Computed values

According to SCAN+rVV10, trigonal Al₄PAs₃ (P3m1) (remark: doubtful: it includes the strain energy of another functional's geometry) has a heat of formation of -0.61 eV per atom.

At the GAM level, the (100) surface of tetragonal MnCoCaGe₂ (I4̄m2) (slab thickness = 7.9 Å) shows an average DOS within approximately ±0.2 eV of the Fermi level of 0.619 states/eV per atom, a spin polarization near the Fermi level of -6.28 % and a largest local magnetic moment (spin contribution) of 3.531 Bohr magnetons.

According to PET-OMat-S (machine-learned potential), Sb substituting for Mo (site 3 of 3) in TiMo3S5Se3 (Cm) (1 in 6) (remark: doubtful: it includes the strain energy of another functional's geometry) has an energy of substitution of 3.69 eV.

According to HSE, the (010) surface of orthorhombic PdK₂F₃Br (Amm2) (slab thickness = 14.8 Å) has a ⟨d_NN⟩ of 2.238 Å, a separation of the film's two opposite outermost atomic planes of 13.89 Å and a closest atom–atom distance of 1.955 Å.

At the HSE level, hexagonal Au₆SrBa₂ (P6/mmm) shows a calculated bandgap energy of 0.00 eV.

According to HSE, a Pb dopant on a Bi site (site 3 of 3) in triclinic BiTeO₄ (P1) (1/8 substitution) (remark: doubtful: a hybrid seldom loses a moment, so this one has probably kept a false state from its start) has a calculated maximum bandgap in the neighbourhood of the Fermi energy of 2.445 eV, a calculated gap between the highest occupied and lowest unoccupied levels of 0.000 eV, a M_tot per cell of 0.000 Bohr magnetons and a largest local magnetic moment (spin contribution) of 0.000 Bohr magnetons.

According to GGA-PBEsol, a neutral Al-on-Co antisite (6-fold site) in hexagonal Al₅Co₂ (P6₃/mmc) (Co-rich environment, 28 atoms per supercell) has a formation energy of 4.58 eV.

According to GGA-PBEsol, the (010) surface of orthorhombic Sn₅Sr (Immm) (slab thickness = 6.9 Å) has a γ_surf of 0.71 J/m².

At the r²SCAN level, P substituting for O (next to 1 Ga and 2 Ta) in wolframite-type GaTaO4 (P2/c) (1 in 16) shows a M_tot per cell of 1 Bohr magnetons and a largest local magnetic moment (spin contribution) of 0.144 Bohr magnetons.

According to r2SCAN+SOC, a neutral Si vacancy in La2CoSi (R3m) (28-atom cell) has an average DOS within approximately ±0.4 eV of the Fermi level of 1.071 states/eV per atom.

According to HSE, monoclinic Al₃Ga₂P₅ (C2) has a calculated maximum bandgap in the neighbourhood of the Fermi energy of 2.296 eV and a calculated gap between the highest occupied and lowest unoccupied levels of 2.296 eV.

According to r²SCAN, the (100) surface of tetragonal PtHf₂Si₂ (P4/mbm) (slab thickness = 6.3 Å) has a calculated bandgap energy of 0.25 eV.